DFT results

Q: What does HSE06 give for orthorhombic HCN (space group Imm2)?
A: The computed least direct gap is 8.70 eV.

Q: What does HSE06 give for Li₄CaSeS₂ (space group R3̄m, no. 166)?
A: The computed least direct gap is 4.72 eV, the density is 2.42 g/cm³ and the energy above competing phases is 9 meV/atom.

Task: estimate the r2SCAN+rVV10 result for AgMgF₃ (space group R3̄, no. 148).
Answer: computed least direct gap 2.40 eV

Task: estimate the r2SCAN result for Rb₂UTiO₆ (space group P4/nmm, no. 129).
Answer: computed least direct gap 2.05 eV

Q: What does r2SCAN give for LiBF₄ (lithium tetrafluoroborate) (space group P2₁, no. 4)?
A: The computed least direct gap is 9.82 eV.

Q: What does HSE06 give for ordered Ge₀.₅Si₀.₅As (space group P6₃/mmc, no. 194)?
A: The computed least direct gap is 1.38 eV.

Task: estimate the PBEsol result for Ba2ZnBi2 (space group Ibam).
Answer: computed least direct gap 0.31 eV

Q: What does HSE06 give for Cs2SbO2(AsO4) (space group P21/m)?
A: The computed least direct gap is 4.64 eV.